First-principles data

DFT (r2SCAN) predicts that LaMgGeF (P4/nmm) has a number of electrons in occupied 4p states per Ge atom of 3.8, a germanium 4p band centre (filled states only, valence band top at zero) of -1.92 eV, a number of electrons in occupied 2p states per F atom of 5.5 and a fluorine 2p band centre (filled states only, valence band top at zero) of -7.40 eV.
DFT (r2SCAN) gives WTc2Se4 (P1) a number of electrons in occupied 5d states per W atom of 4.9, a tungsten 5d band centre (filled states only, valence band top at zero) of -2.90 eV, a number of electrons in occupied 4d states per Tc atom of 5.9, a technetium 4d band centre (filled states only, valence band top at zero) of -2.81 eV, a number of electrons in occupied 4p states per Se atom of 4.3 and a selenium 4p band centre (filled states only, valence band top at zero) of -3.32 eV.
r2SCAN+U gives CsPb2PuO6 (R3) a number of electrons in occupied 6d states per Pu atom of 1.7, a plutonium 6d band centre (filled states only, valence band top at zero) of -3.67 eV, a number of electrons in occupied 5f states per Pu atom of 4.7, a plutonium 5f band centre (filled states only, valence band top at zero) of -2.13 eV, a number of electrons in occupied 2p states per O atom of 4.6 and an oxygen 2p band centre (filled states only, valence band top at zero) of -2.21 eV.
DFT (r2SCAN) gives La3Ga2Si2 (C2/m) a number of electrons in occupied 5d states per La atom of 2.2, a normalized first moment of the occupied La 5d projected density of states about EF of -2.17 eV, a number of electrons in occupied 4f states per La atom of 0.1, a normalized first moment of the occupied La 4f projected density of states about EF of -1.67 eV, a number of electrons in occupied 4s states per Ga atom of 1.0 and a normalized first moment of the occupied Ga 4s projected density of states about EF of -6.81 eV.
r2SCAN+rVV10 gives Ba4TeAt4 (C2/m) a number of electrons in occupied 5p states per Ba atom of 5.9, a normalized first moment of the occupied Ba 5p projected density of states about EF of -15.21 eV, a number of electrons in occupied 5s states per Te atom of 1.8, a normalized first moment of the occupied Te 5s projected density of states about EF of -11.93 eV, a number of electrons in occupied 5p states per Te atom of 5.4 and a normalized first moment of the occupied Te 5p projected density of states about EF of -3.67 eV.
DFT (r2SCAN) gives TiIr2Al3 (Pmc21) a number of electrons in occupied 3d states per Ti atom of 2.8, a normalized first moment of the occupied Ti 3d projected density of states about EF of -2.32 eV, a number of electrons in occupied 5d states per Ir atom of 8.1, a normalized first moment of the occupied Ir 5d projected density of states about EF of -3.35 eV, a number of electrons in occupied 3p states per Al atom of 2.2 and a normalized first moment of the occupied Al 3p projected density of states about EF of -4.10 eV.
DFT (r2SCAN) gives BaCu6Te6Se (P2) a number of electrons in occupied 5p states per Te atom of 4.6, a normalized first moment of the occupied Te 5p projected density of states about EF of -3.56 eV, a number of electrons in occupied 4p states per Se atom of 5.0 and a normalized first moment of the occupied Se 4p projected density of states about EF of -4.02 eV.
DFT (r2SCAN) predicts that Hf4ZnC2Bi (P-6m2) has a number of electrons in occupied 5d states per Hf atom of 3.0, a normalized first moment of the occupied Hf 5d projected density of states about EF of -2.91 eV, a number of electrons in occupied 3d states per Zn atom of 9.9, a normalized first moment of the occupied Zn 3d projected density of states about EF of -6.83 eV, a number of electrons in occupied 2p states per C atom of 3.3 and a normalized first moment of the occupied C 2p projected density of states about EF of -3.76 eV.
r2SCAN+U predicts that CsU2O6 (Imma) has a number of electrons in occupied 2p states per O atom of 4.6 and an oxygen 2p band centre (filled states only, valence band top at zero) of -2.91 eV.
DFT (r2SCAN) gives TiGe (Pnma) a number of electrons in occupied 3d states per Ti atom of 3.0, a normalized first moment of the occupied Ti 3d projected density of states about EF of -1.97 eV, a number of electrons in occupied 4s states per Ge atom of 1.3, a normalized first moment of the occupied Ge 4s projected density of states about EF of -9.58 eV, a number of electrons in occupied 4p states per Ge atom of 3.0 and a normalized first moment of the occupied Ge 4p projected density of states about EF of -3.84 eV.
DFT (r2SCAN) gives Ba3Ag2Sn3 (Cmcm) a number of electrons in occupied 5p states per Ba atom of 6.0, a normalized first moment of the occupied Ba 5p projected density of states about EF of -13.77 eV, a number of electrons in occupied 4d states per Ag atom of 9.9, a normalized first moment of the occupied Ag 4d projected density of states about EF of -4.64 eV, a number of electrons in occupied 5s states per Sn atom of 1.7 and a normalized first moment of the occupied Sn 5s projected density of states about EF of -6.88 eV.
DFT (r2SCAN) gives LiScSi2O6 (C2/c) a number of electrons in occupied 3d states per Sc atom of 1.2, a scandium 3d band centre (filled states only, valence band top at zero) of -2.61 eV, a number of electrons in occupied 3p states per Si atom of 0.9, a silicon 3p band centre (filled states only, valence band top at zero) of -4.05 eV, a number of electrons in occupied 2p states per O atom of 5.1 and an oxygen 2p band centre (filled states only, valence band top at zero) of -2.23 eV.
DFT (r2SCAN) predicts that Fe3Mo5N8 (C2/m) has a number of electrons in occupied 3d states per Fe atom of 6.4, a normalized first moment of the occupied Fe 3d projected density of states about EF of -3.38 eV, a number of electrons in occupied 4d states per Mo atom of 4.4, a normalized first moment of the occupied Mo 4d projected density of states about EF of -4.49 eV, a number of electrons in occupied 2p states per N atom of 4.1 and a normalized first moment of the occupied N 2p projected density of states about EF of -5.63 eV.
DFT (r2SCAN) gives TlAsTeO6 (P312) a number of electrons in occupied 6s states per Tl atom of 1.9, a thallium 6s band centre (filled states only, valence band top at zero) of -2.07 eV, a number of electrons in occupied 6p states per Tl atom of 0.4, a thallium 6p band centre (filled states only, valence band top at zero) of -3.09 eV, a number of electrons in occupied 4s states per As atom of 0.7 and an arsenic 4s band centre (filled states only, valence band top at zero) of -10.12 eV.
DFT (r2SCAN) gives LaCo2B2 (I4/mmm) a number of electrons in occupied 2p states per B atom of 2.5 and a normalized first moment of the occupied B 2p projected density of states about EF of -3.30 eV.
r2SCAN+rVV10 predicts that TlAuUS3 (Cmcm) has a number of electrons in occupied 5f states per U atom of 2.9, a uranium 5f band centre (filled states only, valence band top at zero) of -0.70 eV, a number of electrons in occupied 3p states per S atom of 4.5 and a sulfur 3p band centre (filled states only, valence band top at zero) of -3.12 eV.
r2SCAN+rVV10 predicts that C20H22Cl2CuN2O2 (P-1) has a number of electrons in occupied 2p states per N atom of 3.5, a nitrogen 2p band centre (filled states only, valence band top at zero) of -5.01 eV, a number of electrons in occupied 1s states per H atom of 0.7, a hydrogen 1s band centre (filled states only, valence band top at zero) of -5.78 eV, a number of electrons in occupied 3d states per Cu atom of 9.3 and a copper 3d band centre (filled states only, valence band top at zero) of -2.53 eV.
DFT (r2SCAN) gives V12Sn3Bi (Pmmm) a number of electrons in occupied 3d states per V atom of 4.0, a normalized first moment of the occupied V 3d projected density of states about EF of -1.42 eV, a number of electrons in occupied 5s states per Sn atom of 1.3, a normalized first moment of the occupied Sn 5s projected density of states about EF of -8.58 eV, a number of electrons in occupied 5p states per Sn atom of 3.2 and a normalized first moment of the occupied Sn 5p projected density of states about EF of -3.41 eV.
DFT (r2SCAN) predicts that Sr4Sn4O11 (Pm) has a number of electrons in occupied 5s states per Sn atom of 0.8, a tin 5s band centre (filled states only, valence band top at zero) of -7.67 eV, a number of electrons in occupied 5p states per Sn atom of 1.1, a tin 5p band centre (filled states only, valence band top at zero) of -5.09 eV, a number of electrons in occupied 2p states per O atom of 5.2 and an oxygen 2p band centre (filled states only, valence band top at zero) of -3.73 eV.
DFT (r2SCAN) predicts that SrIr2GaGe (P4/nmm) has a number of electrons in occupied 5d states per Ir atom of 8.2, a normalized first moment of the occupied Ir 5d projected density of states about EF of -2.78 eV, a number of electrons in occupied 4s states per Ga atom of 1.2, a normalized first moment of the occupied Ga 4s projected density of states about EF of -6.88 eV, a number of electrons in occupied 4p states per Ga atom of 2.1 and a normalized first moment of the occupied Ga 4p projected density of states about EF of -3.71 eV.
DFT (r2SCAN) gives ScCo3As2 (C2/m) a number of electrons in occupied 4p states per As atom of 3.8 and a normalized first moment of the occupied As 4p projected density of states about EF of -4.95 eV.
DFT (r2SCAN) gives Cu2GeTeS2 (Imm2) a number of electrons in occupied 3d states per Cu atom of 9.7, a copper 3d band centre (filled states only, valence band top at zero) of -2.35 eV, a number of electrons in occupied 4s states per Ge atom of 1.4, a germanium 4s band centre (filled states only, valence band top at zero) of -10.48 eV, a number of electrons in occupied 4p states per Ge atom of 2.3 and a number of electrons in occupied 5s states per Te atom of 1.8.
r2SCAN+rVV10 predicts that C8H13F2N3O3S (P21) has a number of electrons in occupied 2p states per C atom of 2.5, a carbon 2p band centre (filled states only, valence band top at zero) of -5.96 eV, a number of electrons in occupied 1s states per H atom of 0.6, a hydrogen 1s band centre (filled states only, valence band top at zero) of -6.46 eV, a number of electrons in occupied 2p states per O atom of 4.6 and an oxygen 2p band centre (filled states only, valence band top at zero) of -4.00 eV.
r2SCAN+rVV10 gives C4H4N2O2 (Pbca) a number of electrons in occupied 2p states per N atom of 3.5 and a nitrogen 2p band centre (filled states only, valence band top at zero) of -2.90 eV.
DFT (r2SCAN) predicts that Rh2PdZn3 (Cmmm) has a number of electrons in occupied 4d states per Rh atom of 8.8, a normalized first moment of the occupied Rh 4d projected density of states about EF of -1.92 eV, a number of electrons in occupied 4d states per Pd atom of 9.5, a normalized first moment of the occupied Pd 4d projected density of states about EF of -2.98 eV, a number of electrons in occupied 3d states per Zn atom of 10 and a normalized first moment of the occupied Zn 3d projected density of states about EF of -6.85 eV.
DFT (r2SCAN) predicts that Li2IrIn (F-43m) has a number of electrons in occupied 5d states per Ir atom of 8.4, a normalized first moment of the occupied Ir 5d projected density of states about EF of -1.90 eV, a number of electrons in occupied 5s states per In atom of 1.3, a normalized first moment of the occupied In 5s projected density of states about EF of -6.04 eV, a number of electrons in occupied 5p states per In atom of 2.4 and a normalized first moment of the occupied In 5p projected density of states about EF of -2.78 eV.
DFT (r2SCAN) predicts that BaAuSn2Ge (I4mm) has a number of electrons in occupied 5p states per Ba atom of 6.0, a normalized first moment of the occupied Ba 5p projected density of states about EF of -14.19 eV, a number of electrons in occupied 5d states per Au atom of 9.6, a normalized first moment of the occupied Au 5d projected density of states about EF of -5.27 eV, a number of electrons in occupied 5s states per Sn atom of 1.6 and a normalized first moment of the occupied Sn 5s projected density of states about EF of -7.17 eV.
r2SCAN+rVV10 predicts that Pb4Bi2Te7 (R-3m) has a number of electrons in occupied 5s states per Te atom of 1.8, a tellurium 5s band centre (filled states only, valence band top at zero) of -10.76 eV, a number of electrons in occupied 5p states per Te atom of 4.4 and a tellurium 5p band centre (filled states only, valence band top at zero) of -2.18 eV.
r2SCAN+rVV10 gives Rb2MnSnTe4 (Fddd) a number of electrons in occupied 5p states per Sn atom of 2.4, a number of electrons in occupied 5s states per Te atom of 1.8, a tellurium 5s band centre (filled states only, valence band top at zero) of -10.37 eV, a number of electrons in occupied 5p states per Te atom of 4.7 and a tellurium 5p band centre (filled states only, valence band top at zero) of -1.75 eV.
r2SCAN+rVV10 predicts that C12H18N2O2 (P21/c) has a number of electrons in occupied 2p states per C atom of 2.8, a carbon 2p band centre (filled states only, valence band top at zero) of -4.74 eV, a number of electrons in occupied 1s states per H atom of 0.7, a hydrogen 1s band centre (filled states only, valence band top at zero) of -4.76 eV, a number of electrons in occupied 2p states per O atom of 4.7 and an oxygen 2p band centre (filled states only, valence band top at zero) of -2.53 eV.
DFT (r2SCAN) gives CrB2 (P63/mmc) a number of electrons in occupied 3d states per Cr atom of 5.1, a normalized first moment of the occupied Cr 3d projected density of states about EF of -2.86 eV, a number of electrons in occupied 2p states per B atom of 2.5 and a normalized first moment of the occupied B 2p projected density of states about EF of -5.61 eV.
DFT (r2SCAN) gives CoRuGa2 (P4/mmm) a number of electrons in occupied 4p states per Ga atom of 2.2 and a normalized first moment of the occupied Ga 4p projected density of states about EF of -4.30 eV.